{"compound": "CoB2F8", "space_group": "C2/c", "method": "r2SCAN+U+rVV10 and HSE06", "low-frequency dielectric constant": 3.5}
{"compound": "Li3SbO4", "space_group": "P2/c", "system": "at 300 K", "method": "DFT-r2SCAN", "100 × F_cubic/F_harmonic at classical thermal displacements": 15, "percentage contribution of four-phonon processes to the scattering of heat-carrying phonons": 9, "percentage of κ_lat carried by phonon coherences": 11}
{"compound": "WYN3", "space_group": "Cmcm", "method": "DFT-r2SCAN", "low-frequency dielectric constant": 17.8}
{"compound": "C6H14Cl4N4", "space_group": "Pnnm", "method": "r2SCAN+rVV10", "root-mean-square displacement of carbon atoms along a at 298 K [Å]": 0.135, "rms displacement u_rms of C along [010] at T = 298 K [Å]": 0.134, "u_rms,∥c(C, 298 K) [Å]": 0.110, "root-mean-square displacement of hydrogen atoms along a at 298 K [Å]": 0.189, "rms displacement u_rms of H along [010] at T = 298 K [Å]": 0.205, "u_rms,∥c(H, 298 K) [Å]": 0.172}
{"compound": "MgBa2As2", "space_group": "Cmc2_1", "system": "free carriers (electrons)", "method": "HSE06 with spin–orbit coupling", "maximum power factor per unit relaxation time (PF/τ) for Seebeck magnitudes ≥ 100 μV/K at 300 K [×10¹⁰ W/(m K² s)]": 4.0, "maximum power factor per unit relaxation time (PF/τ) for Seebeck magnitudes ≥ 100 μV/K at 600 K [×10¹⁰ W/(m K² s)]": 12, "maximum power factor per unit relaxation time (PF/τ) for Seebeck magnitudes ≥ 100 μV/K at 900 K [×10¹⁰ W/(m K² s)]": 24}
{"compound": "HfSe3", "space_group": "P2_1/m", "system": "free carriers (electrons)", "method": "HSE06 with spin–orbit coupling", "300 K Seebeck coefficient when doped to 1e+18 carriers per cubic centimeter [μV/K]": -556, "300 K Seebeck coefficient when doped to 1e+19 carriers per cubic centimeter [μV/K]": -359, "300 K Seebeck coefficient when doped to 1e+20 carriers per cubic centimeter [μV/K]": -173, "300 K Seebeck coefficient when doped to 1e+21 carriers per cubic centimeter [μV/K]": -43}
{"compound": "GaReSi", "space_group": "P4/nmm", "system": "at 600 K", "method": "DFT-r2SCAN", "κL [W/m·K]": 7.1, "lattice thermal conductivity κl in the absence of isotopic disorder [W/m·K]": 7.2, "lattice contribution to the thermal conductivity with 100 nm grains [W/m·K]": 5.5, "thermal diffusivity due to phonons [mm²/s]": 2.4, "CV [MJ/(m³ K)]": 2.95, "anharmonic phonon linewidth as a percentage of phonon frequency (weighted by heat capacity)": 1.5}
{"compound": "CdCu2GeTeS3", "space_group": "Cm", "method": "DFT-r2SCAN", "ΔHf [eV per atom]": -0.42}
{"compound": "Ba4HfAs4", "space_group": "P42/nmc", "system": "at 300 K", "method": "r2SCAN+rVV10", "median mean free path (MFP) of heat-conducting phonons [nm]": 34, "median group speed of heat-conducting phonon modes [km s⁻¹]": 1.6, "median τ of heat-carrying phonons [ps]": 17}
{"compound": "ZnBa2O3", "space_group": "C2/c", "system": "at 300 K", "method": "DFT-r2SCAN", "median mean free path (MFP) of heat-conducting phonons [nm]": 30, "median group speed of heat-conducting phonon modes [km s⁻¹]": 2.4, "median τ of heat-carrying phonons [ps]": 9.4}
{"compound": "AlCuGeTe4", "space_group": "I-4", "system": "at 600 K", "method": "r2SCAN+rVV10", "median mean free path (MFP) of heat-conducting phonons [nm]": 39, "median group speed of heat-conducting phonon modes [km s⁻¹]": 1.8, "median τ of heat-carrying phonons [ps]": 20}
{"compound": "Bi2Ir", "space_group": "P2_1/c", "method": "HSE06 with spin–orbit coupling", "thermopower S (undoped, T = 300 K) [μV/K]": -3, "thermopower S (undoped, T = 600 K) [μV/K]": 13, "thermopower S (undoped, T = 900 K) [μV/K]": -1}
{"compound": "zircon-type VLuO4", "space_group": "I4_1/amd", "system": "4d5/2 core orbital of lutetium", "method": "DFT-HSE06", "core-electron binding energy (CEBE) measured from the VB top [eV]": 187.66}
{"compound": "wadeite-type SnRb2Si3O9", "method": "DFT-r2SCAN", "u_rms,∥c(Rb, 298 K) [Å]": 0.122, "root-mean-square displacement of rubidium perpendicular to the c axis at 298 K [Å]": 0.119, "u_rms,∥c(Sn, 298 K) [Å]": 0.058, "root-mean-square displacement of tin perpendicular to the c axis at 298 K [Å]": 0.068, "u_rms,∥c(Si, 298 K) [Å]": 0.071, "root-mean-square displacement of silicon perpendicular to the c axis at 298 K [Å]": 0.066}
{"compound": "WO2F2", "space_group": "Cmcm", "method": "r2SCAN+rVV10", "mean force-constant self-term for W [N/m]": 894, "mean force-constant self-term for O [N/m]": 321, "mean force-constant self-term for F [N/m]": 193}
{"compound": "ZrP2Se6", "space_group": "R3", "method": "r2SCAN+rVV10", "hull distance [meV per atom]": 0.0, "E_coh per atom [eV per atom]": 3.85, "mass density [g/cc]": 4.26}